TlGa13Te20 in R3 | r2SCAN+rVV10 | net spin moment 0.00 μ_B/atom
TiNbRu2 in Fm-3m | PBEsol | net spin moment 0.00 μ_B/atom
WIr2B6 in Cmcm | r²SCAN | net spin moment 0.00 μ_B/atom
GaSbO4 in P-42_1m | r²SCAN | net spin moment 0.00 μ_B/atom
YBiAl2S6 in Pmn21 | r²SCAN | net spin moment 0.00 μ_B/atom
KTlY2Hg2Te6 in Pmmn | r²SCAN | net spin moment 0.00 μ_B/atom
BiCuVO5 in P2_12_12_1 | r²SCAN (remark: the magnetic order is undecided) | net spin moment 0.12 μ_B/atom
ordered Hf0.5Zr0.5O2 in P-4m2 | r²SCAN | net spin moment 0.00 μ_B/atom
Tl2In10Sn3Te19 in C2 | r2SCAN+rVV10 | net spin moment 0.00 μ_B/atom
KNiF5 in P2_12_12_1 | r²SCAN | net spin moment 0.00 μ_B/atom
KW2SbO8 in P-1 | r²SCAN | net spin moment 0.00 μ_B/atom
Ge5Si in Pbam | r²SCAN | net spin moment 0.00 μ_B/atom